formula & functional & Bader charge of Cl [e] \\
\hline
monoclinic Li3InCl6 & r2SCAN & -0.75 \\